Simulation summary

r2SCAN run on TaFeIrZn (F-43m, no. 216) finished: cell volume per atom = 14 Å3/atom
r2SCAN+U run on BaEu2Mn2O7 (Cmcm, no. 63) finished: cell volume per atom = 13 Å3/atom
r2SCAN run on Yb2In3Ga (P3m1, no. 156) finished: cell volume per atom = 25 Å3/atom
r2SCAN+U+rVV10 run on MnF4 (C2/c) finished: cell volume per atom = 11 Å3/atom
r2SCAN run on La12In3Al (P4/mmm) finished: cell volume per atom = 32 Å3/atom
r2SCAN+U run on Na4CrV3O8 (C2/m, no. 12) finished: cell volume per atom = 10 Å3/atom
r2SCAN run on LaYPtAg (F-43m, no. 216) finished: cell volume per atom = 24 Å3/atom
r2SCAN+U run on RbCaCrO4 (P2_1/m, no. 11) finished: cell volume per atom = 17 Å3/atom
r2SCAN+rVV10 run on In3AlSb4 (P-43m, no. 215) finished: cell volume per atom = 33 Å3/atom
r2SCAN run on Sc3Mg3Zn2 (R3m, no. 160) finished: cell volume per atom = 20 Å3/atom
r2SCAN run on Pb3Cd3(BO3)4 (P6_3/m, no. 176) finished: cell volume per atom = 14 Å3/atom
r2SCAN+rVV10 run on Rb2NaPbCl5 (Cmc2_1, no. 36) finished: cell volume per atom = 30 Å3/atom